Simulation summary

Pb<sub>2</sub>AlBr<sub>7</sub> in P1, #1 was studied in r²SCAN+rVV10, where its atomic volume equals 35.6 A^3/atom. Within DFT-HSE06, BaTa<sub>2</sub>Se<sub>4</sub> in Cmm2, #35 is found to have a calculated band gap E<sub>g</sub> of 0.86 eV. Within r²SCAN+rVV10, Cs<sub>2</sub>Si<sub>2</sub>S<sub>5</sub> in I-42m, #121 is found to have an atomic volume of 33.3 A^3/atom. Within DFT-r2SCAN, Ta2VRe in P4/mmm is found to have a magnetic moment per atom of 0.00 μB per atom. Tl2PtSnS4 in I4/mcm was studied in r²SCAN+rVV10, where its mass per unit volume equals 7.19 g/cm3 and its atomisation energy per atom equals 3.80 eV per atom. Cu<sub>2</sub>MgO<sub>4</sub> in I4<sub>1</sub>/a, #88 (element: Li) was studied in DFT-r2SCAN, where its calculated electronic band gap with the voids filled by Li atoms equals 0.61 eV. Within r²SCAN+D4, Sb<sub>2</sub>N<sub>2</sub>Se<sub>3</sub>F<sub>12</sub> in P1, #1 is found to have an E<sub>f</sub> of -1.69 eV per atom. Within r²SCAN+D4, TaIBr<sub>4</sub> in C2/m, #12 is found to have an E<sub>f</sub> of -0.96 eV per atom. K<sub>2</sub>Na<sub>2</sub>PdH<sub>4</sub> in Cmcm, #63 was studied in r²SCAN+rVV10, where its mass per unit volume equals 2.47 g/cm3, its energy above the convex hull of competing phases equals 41 meV/atom and its atomisation energy per atom equals 2.25 eV per atom. LiCuCoF6 in P42nm was studied in r²SCAN+U, where its magnetic moment per atom equals 0.00 μB per atom. Ba<sub>7</sub>Ir<sub>6</sub>O<sub>19</sub> in C2/m, #12 was studied in DFT-r2SCAN, where its spin polarisation of the current along its most favourable direction equals 0.0 %, its maximum altermagnetic spin splitting equals 0.00 eV and its avg. altermagnetic splitting ΔE<sub>avg</sub> equals 0.000 eV. Within DFT-r2SCAN, RbGdF<sub>4</sub> in P4/mmm, #123 is found to have a centre of gravity of the occupied Rb p-orbital PDOS of -7.11 eV and an energy gap from the top of the Rb p band up to the bottom of the F p band of 3.88 eV.